4H-SiC (space group P63mc), vanadium (V, which isn't a vacancy) on C's site, on the 2a site with 4 Si neighbours at a mean 1.89 Å by hybrid DFT (HSE06) → distance from the V atom to its nearest neighbour, C (charge +3) 1.99 Å, displacement of the V atom from the lattice site (charge +3) 1.55 Å, distance from the V atom to its nearest neighbour, C (charge +2) 2.01 Å, displacement of the V atom from the lattice site (charge +2) 1.47 Å, distance from the V atom to its nearest neighbour, C (charge +1) 2.13 Å, displacement of the V atom from the lattice site (charge +1) 1.27 Å